Computed values

At the PBEsol ΔSCF on r2SCAN+rVV10 geometries level, a Fe atom (in C5H5FeO3; bonded to 3 C, and to 2 O of the surface) of the adsorbed product of the step O-Fe(C5H5)* + O3 → O-Fe(C5H5O3)* (earlier: FeCp2 binds at O-H and loses Cp as CpH) on (101) face of alpha-cristobalite SiO2 carrying 4.9 hydroxyls per square nanometre as single silanols (coverage 0.61 per nm²) (remark: its lab check passed, but had no case like this; its calibration, in a metal, may not carry over; the product may have lower forms; less sure, as electrons probably drifted into a level that the hole pulls down; about the mean of a spin-split line; less sure for a transition metal in a compound) shows a core-level Fe 2p3/2 binding energy (from the vacuum level of the adsorbate-free surface, calibrated to one measured line) of 714.05 eV.